r2SCAN meta-GGA gives cubanite (CuFe2S3) a mass-specific isochoric heat capacity at 298 K of 0.494 J/(g K).

r2SCAN meta-GGA predicts that ZnNbO3F (space group C2/m) has a mass-specific isochoric heat capacity at 298 K of 0.520 J/(g K).

r2SCAN+U+rVV10 predicts that monoclinic As2BFeO6 (space group C2/c, No. 15) has a mass-specific isochoric heat capacity at 298 K of 0.550 J/(g K).

r2SCAN+rVV10 gives Ho2Se3 (space group Fddd) a mass-specific isochoric heat capacity at 298 K of 0.212 J/(g K).

r2SCAN meta-GGA gives La4FeOS6 (space group Cm) a mass-specific isochoric heat capacity at 298 K of 0.336 J/(g K).

r2SCAN meta-GGA predicts that kesterite-type Ag2GeS4Zn has a mass-specific isochoric heat capacity at 298 K of 0.378 J/(g K).

r2SCAN meta-GGA predicts that triclinic CuFO3V (space group P-1, No. 2) has a mass-specific isochoric heat capacity at 298 K of 0.624 J/(g K).

r2SCAN+rVV10 gives trigonal BaSb2Sr2 (space group P-3m1, No. 164) a mass-specific isochoric heat capacity at 298 K of 0.220 J/(g K).

r2SCAN+U gives Li8CoO6 (space group P63cm) a mass-specific isochoric heat capacity at 298 K of 1.27 J/(g K).

r2SCAN meta-GGA predicts that monoclinic C2EuN2S2 (space group C2/c, No. 15) has a mass-specific isochoric heat capacity at 298 K of 0.487 J/(g K).

r2SCAN meta-GGA predicts that monoclinic BBrMg2N2 (space group C2/c, No. 15) has a mass-specific isochoric heat capacity at 298 K of 0.648 J/(g K).

r2SCAN+rVV10 gives monoclinic B2Se6Sr3 (space group C2/c, No. 15) a mass-specific isochoric heat capacity at 298 K of 0.320 J/(g K).

r2SCAN+rVV10 gives orthorhombic K3LuSb2 (space group Ibam, No. 72) a mass-specific isochoric heat capacity at 298 K of 0.274 J/(g K).

r2SCAN+rVV10 gives rhombohedral Ba3MgS6U (space group R-3c, No. 167) a mass-specific isochoric heat capacity at 298 K of 0.296 J/(g K).

r2SCAN meta-GGA predicts that monoclinic Mg2O8Sn3 (space group C2/m, No. 12) has a mass-specific isochoric heat capacity at 298 K of 0.456 J/(g K).

r2SCAN meta-GGA predicts that monoclinic CCs3O8V (space group Cm, No. 8) has a mass-specific isochoric heat capacity at 298 K of 0.405 J/(g K).